Within LAK, the (10-10) surface of wurtzite AlP in P63mc (13.4 Å film) is found to have an E_vac − E_CBM of 3.71 eV.
Chromium-site vanadium in molybdenum chromium nitride (Mo3CrN4) in P-3m1 (on 1 of 4 sublattice sites) was studied in r²SCAN (remark: doubtful), where its substitutional energy equals -3.26 eV.
The (110) face of aluminium arsenide (AlAs) (4.0-Å-thick slab) was studied in PBEsol, where its ionization energy equals 5.66 eV. Measurements on AlAs (F-43m) find an ionisation energy of 6 eV.
Within rev-vdW-DF2, rhenium nitride (Re3N) in P-6m2 (remark: doubtful: it includes the strain energy of another functional's geometry) is found to have a ΔEf of -0.15 eV per atom.
Within PBE, a (001) film of platinum diarsenide (PtAs2) (roughly 11 Å in thickness, outermost As sites occupied by Bi) is found to have a work function of 3.81 eV.
A (001) film of elemental potassium (K) (roughly 8 Å in thickness, outermost K sites occupied by Cs) was studied in rSCAN, where its calculated energy band gap equals 0.00 eV.
The (110) surface of zinc-blende CuCl in F-43m (9.4 Å film) was studied in LDA (remark: doubtful: it includes the strain energy of another functional's geometry), where its E_surf equals 0.16 J/m².
Within PBE, zirconium tin platinum sulfide (Zr2SnPtS8) in C2/m is found to have an electron effective mass of 0.45 m_e.